compound  symmetry  functional  ΔH_f [eV/atom]
ZrHCl  R-3m  GGA-PBE  -1.10
Ga7Zn4Ca3  Immm  r²SCAN  -0.38
Li2NiGe2  I41/amd  r²SCAN  -0.32
Cu2SrP4  I4/mmm  r²SCAN  -0.46